{"compound": "heavily doped GaAs (F-43m) with 1.56% substitution of Ga by Hf ([Hf] = 3.4×10²⁰ cm⁻³)", "system": "neutral dopants arranged periodically, fixed undoped r2SCAN cell, without spin-orbit interaction", "method": "LAK on r2SCAN geometries", "remark": "not checked against measurements", "mean energy of the minority-spin Hf d level in the conduction band (above the valence band edge) [eV]": 2.09, "bottom of the minority-spin Hf d level in the conduction band (above the valence band edge) [eV]": 1.91, "top of the minority-spin Hf d level in the conduction band (above the valence band edge) [eV]": 2.24, "filling of the minority-spin Hf d level in the conduction band [%]": 0.0, "share on Hf of the minority-spin Hf d level in the conduction band [%]": 41}